First-principles data

(Ga, Cl) co-doped rutile TiO₂ with 1 Ga replacing Ti and 1 Cl replacing O in 8 formula units, lowest-energy configuration found, relaxed to zero stress, space group Cm, parent rutile axes with a ≤ b / PBEsol on r2SCAN+rVV10 geometries (remark: not checked against measurements) / average a-axis dynamical effective charge of gallium: 3.83 e / avg. Ga Born effective charge (BEC, bb component): 3.83 e / average c-axis Born charge of gallium: 4.16 e / average a-axis dynamical effective charge of titanium: 5.47 e / avg. Ti Born effective charge (BEC, bb component): 5.47 e / average c-axis Born charge of titanium: 6.79 e
Ga-substituted rutile TiO₂ (8-f.u. supercell, 2 Ga_Ti, 1 oxygen vacancy), (101) film strained to lattice-match RuO₂, minimum-energy configuration among those sampled, P1 space group, ideal rutile coordinate system / PBEsol on r2SCAN+rVV10 geometries (remark: not checked against measurements; for one orientation of the dopants) / average a-axis dynamical effective charge of gallium: 3.29 e / avg. Ga Born effective charge (BEC, bb component): 3.18 e / average c-axis Born charge of gallium: 3.99 e / average a-axis dynamical effective charge of titanium: 6.01 e / avg. Ti Born effective charge (BEC, bb component): 5.73 e / average c-axis Born charge of titanium: 6.64 e